Calculated properties

SnS (space group P21/m) by r²SCAN+rVV10 => mean interatomic distance between sulfur and its 5 nearest neighbouring atoms 2.890 Å